We ran LAK on r2SCAN geometries on an O atom (bonded to 1 In, 1 Ga and 2 Zn; 3.46 Å from the defect) at an O vacancy holding one H (charge -1; as H on metal; the missing O was bonded to 2 In, 1 Ga and 1 Zn; nearest metals In at 1.6 Å, In at 2.0 Å, Zn at 2.2 Å, Ga at 3.3 Å and Ga at 3.4 Å) in amorphous InGaZnO4 (a-InGaZnO4) (remark: such values missed their lab check; a learned potential made the glass; metals trap two of the electrons, and in HSE06 such forms are almost never as stable as charge +1) and found that its ¹⁷O quadrupolar coupling constant C_Q is -3.73 MHz.